δ-GaSe (P63mc), sheet, 4 layers | PBE+D3(BJ) | electron effective mass m*: 0.13 m₀
H₈LaO₈Y₇ (P4mm) | LDA | electron effective mass m*: 0.57 m₀